Computed values

BiSc$_3$S$_6$ (P2$_1$/m, monoclinic) by HSE → calculated energy gap 2.43 eV
BaGeSi$_5$N$_8$ (Cm, monoclinic) by HSE → calculated energy gap 4.64 eV